DFT results

Calculations on H interstitial in 1:3:2 (In:Ga:Zn) amorphous In-Ga-Zn oxide with r2SCAN meta-GGA (remark: a learned potential made the glass; not checked against measurements; the RPA puts such levels lower in energy; some of its traps are shallow in r2SCAN, and may ionise in a larger cell) yield a std. dev. of the charge-state transition level ε(+1/-1) over sites of 0.16 eV and a standard deviation of the (+1/-1) charge transition level over sites, after any downhill hop in each charge state of 0.16 eV.

With DD-PBE0, we obtain for H interstitial in amorphous InGaZnO4 (remark: a learned potential made the glass; not checked against measurements) a standard deviation across defect sites of the +1/-1 thermodynamic transition level (non-hydride configurations excluded at charge -1) of 0.19 eV.

Calculations on O interstitial in 5:1:6 (In:Ga:Zn) amorphous In-Ga-Zn oxide with DD-PBE0 (remark: a learned potential made the glass; not checked against measurements, and a related check on crystals missed) yield a std. dev. of the charge-state transition level ε(0/-2) over sites of 0.17 eV and a standard deviation over sites of the (0/-2) transition level above the valence band maximum of 0.16 eV.

Calculations on interstitial O in amorphous In-Zn oxide (In:Zn = 2:1) with HSE06 (relaxed in HSE06) (remark: a learned potential made the glass; not checked against measurements, and a related check on crystals missed) yield a std. dev. of the charge-state transition level ε(0/-2) over sites of 0.16 eV, a std. dev. of the charge-state transition level ε(0/-1) over sites of 0.26 eV, a std. dev. of the charge-state transition level ε(-1/-2) over sites of 0.18 eV, a standard deviation over sites of the (0/-2) transition level above the valence band maximum of 0.16 eV, a standard deviation over sites of the (0/-1) transition level above the valence band maximum of 0.25 eV and a standard deviation over sites of the (-1/-2) transition level above the valence band maximum of 0.19 eV.

With HSE06 (relaxed in HSE06), we obtain for one F atom replacing one O atom in a-In2O3 (remark: a learned potential made the glass; not checked against measurements; some sites trap no further electrons; some of its traps are shallow in r2SCAN, and may ionise in a larger cell) a std. dev. of the charge-state transition level ε(+1/-1) over sites of 0.43 eV.

Calculations on H interstitial in 2:1:1 (In:Ga:Zn) amorphous In-Ga-Zn oxide with HSE06 hybrid DFT (remark: a learned potential made the glass; not checked against measurements; the RPA puts such levels lower in energy) yield a standard deviation across defect sites of the +1/-1 thermodynamic transition level (non-hydride configurations excluded at charge -1) of 0.17 eV.

With HSE06 (relaxed in HSE06), we obtain for H interstitial in 2:1:2 (In:Ga:Zn) amorphous In-Ga-Zn oxide (remark: a learned potential made the glass; not checked against measurements; the RPA puts such levels lower in energy) a standard deviation across defect sites of the +1/-1 thermodynamic transition level (non-hydride configurations excluded at charge -1) of 0.18 eV.

Calculations on V_OH defect (one H inside an O vacancy) in a-In-Ga-Zn-O with In:Ga:Zn = 2:3:1 with HSE06 hybrid DFT (remark: a learned potential made the glass; not checked against measurements; the RPA puts such levels lower in energy; some of its traps are shallow in r2SCAN, and may ionise in a larger cell) yield a std. dev. of the charge-state transition level ε(+1/-1) over sites of 0.28 eV and a standard deviation of the (+1/-1) charge transition level over sites, after any downhill hop in each charge state of 0.25 eV.

With DD-PBE0, we obtain for nitrogen substituting for oxygen in amorphous indium gallium oxide with In:Ga = 1:1 (remark: a learned potential made the glass; not checked against measurements, and a related check on crystals missed; a single hole may be bound too weakly) a std. dev. of the charge-state transition level ε(+1/0) over sites of 0.57 eV, a std. dev. of the charge-state transition level ε(0/-1) over sites of 0.36 eV, a standard deviation over sites of the (+1/0) transition level above the valence band maximum of 0.60 eV and a standard deviation over sites of the (0/-1) transition level above the valence band maximum of 0.34 eV.

Calculations on V_OH defect (one H inside an O vacancy) in a-In-Ga-Zn-O with In:Ga:Zn = 3:1:2 with HSE06 hybrid DFT (remark: a learned potential made the glass; not checked against measurements; the RPA puts such levels lower in energy; leaves out sites that trap nothing; some of its traps are shallow in r2SCAN, and may ionise in a larger cell) yield a std. dev. of the charge-state transition level ε(+1/-1) over sites of 0.31 eV and a standard deviation of the (+1/-1) charge transition level over sites, after any downhill hop in each charge state of 0.24 eV.

Calculations on an O vacancy occupied by two H in amorphous In-Ga-Zn oxide with In:Ga:Zn = 1:2:1 with r2SCAN meta-GGA (remark: a learned potential made the glass; not checked against measurements; the RPA puts such levels lower in energy) yield a std. dev. of the charge-state transition level ε(+2/0) over sites of 0.18 eV and a standard deviation of the (+2/0) charge transition level over sites, after any downhill hop in each charge state of 0.20 eV.

Calculations on interstitial H in non-crystalline Ga-Zn oxide of metal ratio Ga:Zn = 1:5 with r2SCAN meta-GGA (remark: a learned potential made the glass; not checked against measurements; the RPA puts such levels lower in energy) yield a standard deviation across defect sites of the +1/-1 thermodynamic transition level (non-hydride configurations excluded at charge -1) of 0.20 eV.